Calculations on K3ScCl6 [Fm-3m, cubic] with SCAN (remark: doubtful) yield a me* of 2.44 mₑ.
With PBE+D3(BJ), we obtain for AlB3N4 [Imm2, orthorhombic] (at 2 GPa) a me* of 0.55 mₑ.
Calculations on a 2D form of ZrSn3S8 (isotropic in-plane strain of -2.4%) with DFT-PBEsol yield a me* of 0.32 mₑ.
With DFT (r2SCAN), we obtain for Ba3ZrTi2O9 [Pmm2, orthorhombic] (sheared by +2.25% between the [100] and [010] axes) (remark: doubtful: the cell may not be fully relaxed) a me* of 0.81 mₑ.
Calculations on ordered ZnSe0.5Te0.5 [P3m1, trigonal] (biaxially strained by -1% in the (10-10) plane) with DFT (LDA) (remark: doubtful: the gap is so narrow that the bands may be inverted) yield a me* of 0.06 mₑ.
With LAK, we obtain for PbCd2Te3 [P3m1, trigonal] a me* of 0.21 mₑ.
Calculations on ordered In0.25Al0.75N [P3m1, trigonal] (at 5 GPa) with GLLB-SC yield a me* of 0.33 mₑ.
Calculations on ordered Mg0.2Zn0.8S0.8Se0.2 [R3m, rhombohedral] (ε_[1-100] = -0.75%, uniaxial) with DFT-PBEsol yield a me* of 0.16 mₑ.
Calculations on ordered Mg0.5Zn0.5Al2O4 [F-43m, cubic] with DFT-PBE yield a me* of 0.36 mₑ.
Calculations on ordered CuIn0.5Al0.5Te2 [I-4, tetragonal] with DFT (LDA) yield a me* of 0.05 mₑ.
With DFT-PBE, we obtain for ordered SrZr0.5Ti0.5O3 [P4/mmm, tetragonal] (at 10 GPa) a me* of 0.59 mₑ.
With GFN1-xTB (tight binding), we obtain for PbSi4C5 [R3m, rhombohedral] (biaxially strained by -1.2% in the (0001) plane) a me* of 0.43 mₑ.